Calculated properties

Crystal & Symmetry & Theory & Remark & ΔH$_{mix}$ relative to HfTaV$_{2}$Ge$_{2}$ (P4mm) and ZrTaV$_{2}$Ge$_{2}$ (P4mm) [meV per atom] \\
\hline
V$_{4}$Ta$_{2}$ZrHfGe$_{4}$ & I4mm, no. 107 & WC & doubtful: it includes the strain energy of another functional's geometry & 0.057 \\